[GGA-PBE] NbCr2Si6 in No. 21: energy of formation = -0.36 eV per atom
[GGA-PBEsol] xenotime-type lutetium arsenate: energy of formation = -2.50 eV per atom
[SevenNet-0 (machine-learned potential)] magnesium metasilicate in No. 8 (remark: doubtful: it relaxed to a cell whose proportions differ from the given one's by over 8%): energy of formation = -2.51 eV per atom [lab value: MgSiO3 (enstatite, Pbca): formation enthalpy -1545 kJ/mol (298 K)]
[BLYP] In5AlN6 in No. 8: energy of formation = -0.23 eV per atom
[GGA-PBEsol] CrTiCN in No. 47: energy of formation = -0.78 eV per atom
[LAK] Sn4C3Ge in No. 186 (remark: doubtful: it includes the strain energy of another functional's geometry): energy of formation = 0.80 eV per atom
[GGA-PBEsol] FeTaS4 in No. 65 (remark: doubtful: it includes the strain energy of another functional's geometry): energy of formation = -0.72 eV per atom
[DFT-LDA] SrMgTi2O6 in No. 121 (remark: doubtful: it includes the strain energy of another functional's geometry): energy of formation = -3.33 eV per atom
[MACE-MPA-0 (machine-learned potential)] ordered Sn0.5Si0.5O2 in No. 3: energy of formation = -2.21 eV per atom
[BLYP] MoAlN in No. 129 (remark: doubtful: it includes the strain energy of another functional's geometry): energy of formation = -0.19 eV per atom
[GGA-PBEsol] Ru3Sb in No. 59: energy of formation = 0.16 eV per atom
[MACE-MPA-0 (machine-learned potential)] MnGeSeTe in No. 160 (remark: not the ground state): energy of formation = -0.20 eV per atom
[DFT-LDA] Bi4NI in P3m1: energy of formation = 0.17 eV per atom
[TPSS] Na2SeO in No. 186 (remark: doubtful: it includes the strain energy of another functional's geometry): energy of formation = -0.90 eV per atom
[GGA-PBE] chalcopyrite zinc tin arsenide: energy of formation = -0.19 eV per atom [lab value: formation enthalpy -58.6 kJ/mol]
[GGA-PBEsol] Hf3TiC4 in P4/mmm: energy of formation = -0.95 eV per atom